Computed values

1. P2-type NaCoO2: r2SCAN+U coherence fraction κC/κL at 300 K (r2SCAN+U, BTE) 0.0 %, lattice thermal conductivity along the least conductive direction at 300 K (r2SCAN+U) 12.51 W/m·K, maximum-to-minimum directional phonon thermal conductivity ratio at 300 K from r²SCAN+U 4.2, mean fractional phonon linewidth ⟨Γ/ω⟩ at T = 300 K from r²SCAN+U 0.8 %, Γ_4ph/Γ_total of heat-carrying phonons at 300 K (r2SCAN+U, BTE) 8 %, largest eigenvalue of κ_lat (r2SCAN+U, phonon BTE, T = 300 K) 52.95 W/m·K